Calculated properties

cubic Ta6RhIr (space group Pm-3) by PBEsol+SOC => energy below which phonons contribute half of the electrical resistivity at 77 K 15 meV
orthorhombic BeGeAsP (space group I212121), absolute temperature 600 K by r²SCAN => median mean free path of heat carriers 160 nm, thermal-conductivity-weighted median phonon group velocity 3.2 km s⁻¹, median phonon scattering time for heat-carrying modes 44 ps